Simulation summary

1. a-SiO_x with x = 1.5 (simulation cell: Si44O66), reaction Si-O + HCl → Si-Cl + H-O of one molecule with one Si-O bond, at one 1.66 Å bond picked for a low transition state, with the attacked Si bonded to 2 O and 2 Si, and the leaving O to 2 Si at an angle of 145° to the bond, with the molecule beside it, before it reacts: r2SCAN+rVV10 (remark: the glass is a bond-switching model) attacked-Si Bader charge 1.52 e, Bader charge q(O) of the leaving atom -1.63 e, q_Bader(Cl of the molecule) -0.37 e, AIM charge on the hydrogen atom being transferred 0.36 e
2. an extra He atom in amorphous Ta2N, mean over cells, without zero-point energy: RPBE on rescaled r2SCAN geometries (remark: not checked against measurements; a cell of the glass isn't fully settled; the settled glass's own saddles weren't calculated, which makes the barrier unsure; one hop may have a higher saddle; for H in metallic glasses such barriers are mostly above the measured ones; a learned potential made the glass) permeation activation energy per atom relative to He gas 4.14 eV